{"compound": "amorphous Ga2O3", "system": "Ga atom (with a share of the trapped electrons; neighbours O at 1.87, 1.94 and 1.98 Å; nearest metal Ga at 2.43 Å; 1.41 Å from the defect) at an O vacancy (charge 0; the missing O was bonded to 3 Ga; nearest metals Ga at 1.4 Å, Ga at 1.6 Å, Ga at 2.3 Å, Ga at 3.1 Å and Ga at 3.6 Å)", "method": "r2SCAN meta-GGA", "remark": "a learned potential made the glass", "gain of s electrons in the atom's sphere (relative to the same atom without the defect)": 0.13}
{"compound": "HZO (HfZrO4)", "space_group": "Pc", "system": "Ti(Hf)-Sr(Hf) pair, ordered alloy, ground-state structure in each charge state", "method": "r2SCAN meta-GGA", "remark": "the pair may not be bound; not checked against measurements", "relaxation volume (charge -3, Fermi level at the valence band top) [Å³]": 15.9, "relaxation volume (charge -3, Fermi level at the conduction band bottom) [Å³]": 9.6}